Calculated properties

compound	case	method	remark	BE(O 1s) relative to E_vac of the surface prior to adsorption (single-line experimental calibration) [eV]	oxygen 1s core-electron binding energy shift (ΔCEBE) from the same level in the substrate [eV]	initial-state component of the O 1s binding energy shift with respect to the substrate line [eV]	O 1s core-level shift from the substrate line (final-state part only) [eV]
hydroxylated monoclinic HfO2(-111), with 2.3 terminal OH and 2.3 bridging OH per nm²	surface O atom (bonded to H and Hf, and to In of the adsorbate; 0.1 Å above the adsorbate-free surface's top heavy atom) beside the adsorbed product of the step O-H* + InMe3 → O-InMe2* + CH4, coverage 0.76 per nm²	r2SCAN ΔSCF on r2SCAN+rVV10 geometries	its lab check passed, but had no case like this; the product may have lower forms	536.60	1.39	0.43	0.96